DFT results

Sn(100) on YTaO4(010) (M′-fergusonite structure)
functional: r2SCAN+rVV10 with HSE06 band edges
electron injection barrier: 1.20 eV

AlSb(001)–La$_2$Sn$_5$ interface
functional: r2SCAN with HSE06 band edges
remark: this method failed its lab check
electron injection barrier: 0.65 eV
hole injection barrier: 0.92 eV

ScSb(100)/NaCl(100)
functional: r2SCAN+rVV10 with HSE06 band edges
remark: this method failed a lab check: a barrier's change between two metals on one substrate
electron injection barrier: 2.50 eV
hole injection barrier: 4.18 eV

ML WSe$_2$/Rh(110) interface
functional: r2SCAN+rVV10 with HSE06 band edges
remark: this method failed a lab check: a barrier's change between two contacts, against spectra
electron injection barrier: 0.913 eV
hole injection barrier: 0.836 eV